With r2SCAN, we obtain for InAl₂CrSe₆ (space group C2/c, No. 15) a shear modulus of 30.9 GPa, a Young's modulus of 79.8 GPa, a transverse contraction ratio of 0.29, a ρ of 4.88 g/cm3, a K of 63.0 GPa and an AU of 0.39.

With r2SCAN, we obtain for Li₂(BF₄)F (space group I4₁/amd, No. 141) a shear modulus of 29.8 GPa, a Young's modulus of 75.3 GPa, a transverse contraction ratio of 0.26, a ρ of 2.51 g/cm3, a K of 52.6 GPa and an AU of 0.09.

With r2SCAN, we obtain for Sr₇La (space group Fm3̄m, No. 225) a shear modulus of 8.2 GPa, a Young's modulus of 20.4 GPa, a transverse contraction ratio of 0.25, a ρ of 2.86 g/cm3, a K of 13.5 GPa and an AU of 2.7.

Experimentally, AgFe2S3 (argentopyrite) has a density of 4.269 g/cm³ (298 K, X-ray cell volume). Calculations on AgFe₂S₃ (space group P2₁/c, No. 14) with r2SCAN yield a shear modulus of 16.1 GPa, a Young's modulus of 43.7 GPa, a transverse contraction ratio of 0.36, a ρ of 4.23 g/cm3, a K of 49.6 GPa and an AU of 0.43.

With r2SCAN, we obtain for SrBiO₂(NO₃) (space group Cm, No. 8) a shear modulus of 22.9 GPa, a Young's modulus of 59.3 GPa, a transverse contraction ratio of 0.29, a ρ of 5.41 g/cm3, a K of 46.8 GPa and an AU of 0.69.

Calculations on C12H15BrN2O2 (space group P21/m) with r2SCAN+rVV10 yield a shear modulus of 5.2 GPa, a Young's modulus of 13.9 GPa, a transverse contraction ratio of 0.33, a ρ of 1.80 g/cm3, a K of 12.9 GPa and an AU of 5.0.

Calculations on C₄H₇ONICl (space group P1̄, No. 2) with r2SCAN+rVV10 yield a shear modulus of 5.7 GPa, a Young's modulus of 14.9 GPa, a transverse contraction ratio of 0.30, a ρ of 2.35 g/cm3, a K of 11.1 GPa and an AU of 2.1.

Calculations on ZnCo2S4 (space group Fd-3m) with r2SCAN yield a shear modulus of 62.9 GPa, a Young's modulus of 160 GPa, a transverse contraction ratio of 0.27, a ρ of 4.70 g/cm3, a K of 117 GPa and an AU of 0.21.